HISS gives a Si vacancy with added 4 H near the interface of SiO2 on the polar faces of 4H-SiC (depth 0.7 Å in the 4H-SiC, SiO2 on Si-face (0001), interface 1) (remark: one site in one model; a metastable level in HSE06; a broken-symmetry spin state; its depth differs with its charge; the same calculation in HSE06 missed its lab check) an E(+2/+1) − E_V in terms of the 4H-SiC valence band edge of 1.31 eV.